1. VRh4Pt (Cmmm): DFT (r2SCAN) average volume of vanadium atoms by Bader partitioning 8.9 Å3, average volume of rhodium atoms by Bader partitioning 14.4 Å3, average volume of platinum atoms by Bader partitioning 16.4 Å3
2. Co7Pt (Fm-3m): DFT (r2SCAN) average volume of cobalt atoms by Bader partitioning 10.8 Å3, average volume of platinum atoms by Bader partitioning 16.8 Å3
3. NaSO2 (P2/c): DFT (r2SCAN) formation energy relative to the convex hull 185 meV per atom, crystal binding energy relative to isolated atoms 3.97 eV atom⁻¹, D_calc 2.44 g/cm³ [experiment: density = 2.37 g/cm³]
4. TaMnPt14 (P4/mmm): DFT (r2SCAN) magnetization M 0.00 Bohr magnetons per atom